With r2SCAN+D3(BJ), we obtain for C3H5N3O8 in Cmc2_1 (at 2 GPa) a longest C–X distance (X = first-shell neighbor) of 1.085 Å and a volumetric strain of -8.948 %.
With rVV10, we obtain for C12H20CoN2O12 in C2/m (at 0.5 GPa) a longest C–X distance (X = first-shell neighbor) of 1.506 Å and a volumetric strain of -2.287 %.
Calculations on C5H4O3 in P2_1/c (at 4 GPa) with HSE06+D3 yield a longest C–X distance (X = first-shell neighbor) of 1.442 Å and a volumetric strain of -16.22 %.
Calculations on C13H12N2O2 in P-1 (+1.6% (001) biaxial strain) with HSE06+D3 (remark: doubtful: a label or description may not fit the structure that was computed) yield a longest C–X distance (X = first-shell neighbor) of 1.516 Å.
Calculations on C7H12Cl6N6O6 in C2 (at 3 GPa) with r2SCAN+D3(BJ) yield a longest C–X distance (X = first-shell neighbor) of 1.785 Å and a volumetric strain of -11.58 %.
With HSE06 hybrid DFT, we obtain for KCN5O2 in Cc (-1.5% biaxial strain in the (001) plane) a longest C–X distance (X = first-shell neighbor) of 1.422 Å and an out-of-plane strain normal to (001) of 1.536 %.
Calculations on C10H12O8 in P-1 (at 2 GPa) with HSE06+D3 yield a longest C–X distance (X = first-shell neighbor) of 1.493 Å and a volumetric strain of -10.54 %.
Calculations on C6H4N2Se in P21/c (at 3 GPa) with r2SCAN+D3(BJ) yield a longest C–X distance (X = first-shell neighbor) of 1.385 Å and a volumetric strain of -13.49 %.
Calculations on CO2 phase III (+1.2% [100] uniaxial strain) with HSE06+D3 yield a longest C–X distance (X = first-shell neighbor) of 1.162 Å.
With HSE06+D3, we obtain for C15H10O2 in P-1 (at 4.5 GPa) a longest C–X distance (X = first-shell neighbor) of 1.468 Å and a volumetric strain of -18.01 %.
Calculations on CTe2 in Pbcn (at 1 GPa) with HSE06+D3 yield a longest C–X distance (X = first-shell neighbor) of 1.895 Å and a volumetric strain of -16.14 %.
Calculations on C4H8N10O8 in P-1 (+0.8% (010) biaxial strain) with r2SCAN+D3(BJ) yield a longest C–X distance (X = first-shell neighbor) of 1.444 Å and an out-of-plane strain normal to (010) of -0.709 %.